DFT results

LaRhPdSb2 (space group P4/nmm) by r2SCAN meta-GGA => volume-normalised absorption cross-section of a small spherical particle in water over 400–700 nm 18 μm²/μm³, volume-normalised absorption cross-section of a small spherical particle in water over 700–1350 nm 8.9 μm²/μm³
lithium bisulfide (space group Pmc2_1) by r2SCAN meta-GGA => r2SCAN band gap before spin-orbit correction 3.98 eV
CuMn2GeS4 (space group I-42m) by r2SCAN meta-GGA => modulus of the manganese nuclear quadrupole coupling e²Qq/h 4.31 MHz, max. NQR freq. (Mn) 1.29 MHz, principal component of the electric field gradient at the germanium site -0.14 ×10²¹ V/m², asymmetry parameter of the electric field gradient at Ge 0.00, modulus of the germanium nuclear quadrupole coupling e²Qq/h 0.667 MHz, max. NQR freq. (Ge) 0.111 MHz
Cs2Cd2S3 (space group C2/m) by r2SCAN+rVV10 => avg. Bader charge (Cs) 0.80 e, avg. Bader charge (Cd) 0.87 e, avg. Bader charge (S) -1.11 e